Computed values

| compound | symmetry | case | functional | ρ(300 K) [μΩ-cm] |
|---|---|---|---|---|
| GaLiHf2 | Fm-3m | on the lattice of Hf2CuGa | r2SCAN | 25.9 |
| SnAuAg | F-43m | - | r2SCAN | 18.5 |
| CaAu2Ge2 | I4/mmm | on the lattice of CaPd2Ge2 | r2SCAN | 15.6 |
| YCu3Si2 | Cmmm | - | PBEsol | 13.6 |
| InAu2Ba2 | Immm | - | r2SCAN | 51.6 |
| Al2RhPt3Y2 | P3m1 | - | PBEsol | 20.3 |
| Zn2ZrGe | P4/mmm | - | r2SCAN | 10.6 |
| Al2TiSi | Cmcm | on the lattice of ZrAl2Si | PBEsol | 41.5 |
| Ni2As | Immm | - | PBEsol | 12.2 |
| NiRu2 | P-3m1 | +2.4% biaxial strain in the (0001) plane | r2SCAN | 23.4 |
| CuAuBa | P-6m2 | - | r2SCAN | 15.1 |
| Rh2LaCa | P4/mmm | - | r2SCAN | 14.8 |